DFT results

Within PBEsol on r2SCAN+rVV10 geometries, a Pbcn ZrO<sub>2</sub> (100) slab in vacuum (6 cation layers) (top and bottom surfaces each with 1 H<sub>2</sub>O added per 29 Å², Miller indices of the 5.0 × 5.6 × 5.2 Å cell) (remark: not checked against measurements) is found to have a bulk energy difference ΔE, parent phase minus monoclinic (P21/c) phase of 159.5 meV per cation.
a free-standing (100) film of 8 cation layers cut from tetragonal (P42/nmc) HfO2 (indexed on a 3.6 × 3.6 × 5.2 Å cell, 2×1 cell, bare) was studied in LDA on r2SCAN+rVV10 geometries (remark: not checked against measurements), where its bulk energy difference ΔE, parent phase minus monoclinic (P21/c) phase equals 114.6 meV per cation.
a free-standing (011) film of 3 cation layers cut from antipolar orthorhombic (Pbca) Hf0.5Zr0.5O2 (indexed on a 10.0 × 5.2 × 5.1 Å cell, Hf and Zr in alternate planes, bare) was studied in r2SCAN+rVV10 (remark: not checked against measurements), where its bulk energy difference ΔE, parent phase minus monoclinic (P21/c) phase equals 21.6 meV per cation.